- ZnNiCrO9P2 (space group #62): r²SCAN+U shifted to the HSE06 gap computed absorption onset relative to the band gap 0.29 eV, photon energy at which the direct absorption coefficient reaches 10 μm⁻¹ 3.13 eV, direct contribution to the absorption coefficient at 589 nm 0.00 per μm, ideal solar cell efficiency η (thickness L = 0.5 μm, direct absorption) 7.7 %
- Bi2ZnFeO6 (space group R3): r²SCAN+U shifted to the HSE06 gap computed absorption onset relative to the band gap 0.25 eV, photon energy at which the direct absorption coefficient reaches 10 μm⁻¹ 1.26 eV, direct contribution to the absorption coefficient at 589 nm 6.0 per μm, ideal solar cell efficiency η (thickness L = 0.5 μm, direct absorption) 24.4 %
- VHgTlO5 (space group #15): r²SCAN shifted to the HSE06 gap computed absorption onset relative to the band gap 0.50 eV, photon energy at which the direct absorption coefficient reaches 10 μm⁻¹ 4.10 eV, direct contribution to the absorption coefficient at 589 nm 0.00 per μm, ideal solar cell efficiency η (thickness L = 0.5 μm, direct absorption) 4.6 %
- TiSc3Na3S8 (space group #166): r²SCAN shifted to the HSE06 gap computed absorption onset relative to the band gap 0.06 eV, photon energy at which the direct absorption coefficient reaches 10 μm⁻¹ 2.65 eV, direct contribution to the absorption coefficient at 589 nm 2.8 per μm, ideal solar cell efficiency η (thickness L = 0.5 μm, direct absorption) 21.2 %
- Ag4BrCl2F (space group Pmn21): r²SCAN+rVV10 shifted to the HSE06 gap computed absorption onset relative to the band gap 1.35 eV, photon energy at which the direct absorption coefficient reaches 10 μm⁻¹ 3.94 eV, direct contribution to the absorption coefficient at 589 nm 0.00 per μm, ideal solar cell efficiency η (thickness L = 0.5 μm, direct absorption) 1.2 %
- V4Cu2CaBa4F28 (space group #5): r²SCAN+U shifted to the HSE06 gap computed absorption onset relative to the band gap 0.01 eV, photon energy at which the direct absorption coefficient reaches 10 μm⁻¹ 2.71 eV, direct contribution to the absorption coefficient at 589 nm 1.0 per μm, ideal solar cell efficiency η (thickness L = 0.5 μm, direct absorption) 9.6 %
- CuGaAl4Se8 (space group P-42m): r²SCAN shifted to the HSE06 gap computed absorption onset relative to the band gap 0.36 eV, photon energy at which the direct absorption coefficient reaches 10 μm⁻¹ 3.45 eV, direct contribution to the absorption coefficient at 589 nm 0.00 per μm, ideal solar cell efficiency η (thickness L = 0.5 μm, direct absorption) 11.6 %
- C16H10N4 (space group P-1): r²SCAN+rVV10 shifted to the HSE06 gap computed absorption onset relative to the band gap 0.02 eV, photon energy at which the direct absorption coefficient reaches 10 μm⁻¹ 3.07 eV, direct contribution to the absorption coefficient at 589 nm 0.00 per μm, ideal solar cell efficiency η (thickness L = 0.5 μm, direct absorption) 11.2 %
- TaCaK5P4 (space group #9): r²SCAN+rVV10 shifted to the HSE06 gap computed absorption onset relative to the band gap 0.17 eV, photon energy at which the direct absorption coefficient reaches 10 μm⁻¹ 2.60 eV, direct contribution to the absorption coefficient at 589 nm 0.00 per μm, ideal solar cell efficiency η (thickness L = 0.5 μm, direct absorption) 16.8 %
- SnCa5Se6 (space group #12): r²SCAN+rVV10 shifted to the HSE06 gap computed absorption onset relative to the band gap 0.56 eV, photon energy at which the direct absorption coefficient reaches 10 μm⁻¹ 3.58 eV, direct contribution to the absorption coefficient at 589 nm 0.00 per μm, ideal solar cell efficiency η (thickness L = 0.5 μm, direct absorption) 3.1 %
- SnPa2S6 (space group #15): r²SCAN+rVV10 shifted to the HSE06 gap computed absorption onset relative to the band gap 0.09 eV, photon energy at which the direct absorption coefficient reaches 10 μm⁻¹ 2.47 eV, direct contribution to the absorption coefficient at 589 nm 0.00 per μm, ideal solar cell efficiency η (thickness L = 0.5 μm, direct absorption) 16.2 %
- CoV5(PO4)6 (space group P1): r²SCAN+U shifted to the HSE06 gap computed absorption onset relative to the band gap 0.01 eV, photon energy at which the direct absorption coefficient reaches 10 μm⁻¹ 0.72 eV, direct contribution to the absorption coefficient at 589 nm 3.7 per μm, ideal solar cell efficiency η (thickness L = 0.5 μm, direct absorption) 17.1 %
- ordered BaTe0.2S0.8 (space group #12): r²SCAN+rVV10 shifted to the HSE06 gap computed absorption onset relative to the band gap 0.26 eV, photon energy at which the direct absorption coefficient reaches 10 μm⁻¹ 3.26 eV, direct contribution to the absorption coefficient at 589 nm 0.00 per μm, ideal solar cell efficiency η (thickness L = 0.5 μm, direct absorption) 7.1 %
- CeBr3F (space group #51): r²SCAN+rVV10 shifted to the HSE06 gap computed absorption onset relative to the band gap 0.10 eV, photon energy at which the direct absorption coefficient reaches 10 μm⁻¹ 1.86 eV, direct contribution to the absorption coefficient at 589 nm 29 per μm, ideal solar cell efficiency η (thickness L = 0.5 μm, direct absorption) 27.9 %
- K2Ce2MgSe6 (space group C2/m): r²SCAN+rVV10 shifted to the HSE06 gap computed absorption onset relative to the band gap 0.14 eV, photon energy at which the direct absorption coefficient reaches 10 μm⁻¹ 2.29 eV, direct contribution to the absorption coefficient at 589 nm 0.22 per μm, ideal solar cell efficiency η (thickness L = 0.5 μm, direct absorption) 18.3 %
- AgScPo2 (space group #164): r²SCAN+rVV10 shifted to the HSE06 gap computed absorption onset relative to the band gap 0.55 eV, photon energy at which the direct absorption coefficient reaches 10 μm⁻¹ 1.48 eV, direct contribution to the absorption coefficient at 589 nm 46 per μm, ideal solar cell efficiency η (thickness L = 0.5 μm, direct absorption) 14.5 %